First-principles data

Task: estimate the r2SCAN meta-GGA result for 30° Shockley partial dislocation with an C interstitial in C (carbon) (Fd-3m, no. 227) (Burgers vector 1/6⟨112⟩, line along ⟨110⟩, glide plane (111), core structure: glide set, with its core atoms paired along the line, one defect per 10.1 Å of line) (remark: not checked against measurements).
Answer: core-site defect level (+1/0) above bulk Ev 0.30 eV, core-site defect level (0/-1) above bulk Ev 3.06 eV, core-site defect level (-1/-2) above bulk Ev 3.86 eV, charge transition level ε(+1/0) in the bulk, relative to the VBM 0.61 eV and charge transition level ε(0/-1) in the bulk, relative to the VBM 3.69 eV

Q: What does r2SCAN meta-GGA give for Ni substituting for Ga at the Ga core of a 30° Shockley partial in GaAs (gallium(III) arsenide) (F-43m, no. 216) (Burgers vector 1/6⟨112⟩, line along ⟨110⟩, glide plane (111), core structure: glide set, with its core atoms paired along the line, one defect per 16.0 Å of line) (remark: not checked against measurements)?
A: The charge transition level ε(0/-1) in the bulk, relative to the VBM is 0.29 eV.

Task: estimate the r2SCAN meta-GGA result for substitutional B on the Si site at the C core of the Lomer edge dislocation in SiC (silicon carbide) (F-43m, no. 216) (Burgers vector 1/2⟨110⟩, line along ⟨110⟩, glide plane (001), core structure: 5/7 ring, one defect per 12.3 Å of line) (remark: not checked against measurements; the crystal between the cell's cores is strongly sheared).
Answer: core-site defect level (+1/0) above bulk Ev 0.56 eV, core-site defect level (0/-1) above bulk Ev 0.88 eV, charge transition level ε(+1/0) in the bulk, relative to the VBM 0.01 eV and charge transition level ε(0/-1) in the bulk, relative to the VBM 0.13 eV

Q: What does r2SCAN meta-GGA give for interstitial Na at the threading edge (a-type) dislocation in GaN (P63mc) (Burgers vector 1/3⟨11-20⟩, line along [0001], glide plane (1-100), core structure: 5/7 ring, one defect per 10.4 Å of line) (remark: not checked against measurements)?
A: The core-site defect level (+1/0) above bulk Ev is 1.28 eV and the core-site defect level (0/-1) above bulk Ev is 1.83 eV.

Q: What does r2SCAN meta-GGA give for Ca on Al's site at the threading edge (a-type) dislocation in AlN (P63mc) (Burgers vector 1/3⟨11-20⟩, line along [0001], glide plane (1-100), core structure: 4 ring, one defect per 10.0 Å of line) (remark: not checked against measurements)?
A: The core-site defect level (0/-1) above bulk Ev is 0.71 eV, the charge transition level ε(+1/0) in the bulk, relative to the VBM is 0.11 eV and the charge transition level ε(0/-1) in the bulk, relative to the VBM is 0.57 eV.

Q: What does r2SCAN meta-GGA give for Mg substituting for Al at the Al core of a 30° Shockley partial in AlAs (aluminum arsenide) (F-43m, no. 216) (Burgers vector 1/6⟨112⟩, line along ⟨110⟩, glide plane (111), core structure: glide set, with its core atoms paired along the line, one defect per 16.1 Å of line) (remark: not checked against measurements; includes the potential of a charged line, which depends on the cell)?
A: The core-site defect level (+1/-1) above bulk Ev is 1.09 eV.

Q: What does HSE06 on r2SCAN geometries give for interstitial H at the Te core of the 30° Shockley partial in ZnTe (F-43m) (Burgers vector 1/6⟨112⟩, line along ⟨110⟩, glide plane (111), lowest core structure found, one defect per 17.3 Å of line) (remark: not checked against measurements; includes the potential of a charged line, which depends on the cell)?
A: The core-site defect level (+1/-1) above bulk Ev is 1.83 eV.

Q: What does r2SCAN meta-GGA give for Ni_In at the P core of the 30° Shockley partial dislocation in InP (indium(III) phosphide) (F-43m, no. 216) (Burgers vector 1/6⟨112⟩, line along ⟨110⟩, glide plane (111), core structure: glide set, with its core atoms paired along the line, one defect per 16.7 Å of line) (remark: not checked against measurements)?
A: The charge transition level ε(0/-1) in the bulk, relative to the VBM is 0.40 eV.

Task: estimate the r2SCAN meta-GGA result for S on Ge's site at the perfect screw dislocation in Ge (Fd-3m) (Burgers vector 1/2⟨110⟩, line along ⟨110⟩, core structure: glide set, reconstructed with a double period, one defect per 16.1 Å of line) (remark: not checked against measurements).
Answer: charge transition level ε(+2/+1) in the bulk, relative to the VBM 0.09 eV and charge transition level ε(+1/0) in the bulk, relative to the VBM 0.31 eV

Task: estimate the r2SCAN meta-GGA result for Tl dopant at an Si lattice site, 1/2⟨110⟩{001} Lomer edge dislocation, in Si (silicon) (Fd-3m, no. 227) (Burgers vector 1/2⟨110⟩, line along ⟨110⟩, glide plane (001), core structure: 5/7 ring, one defect per 15.4 Å of line) (remark: not checked against measurements; the crystal between the cell's cores is strongly sheared).
Answer: charge transition level ε(0/-1) in the bulk, relative to the VBM 0.11 eV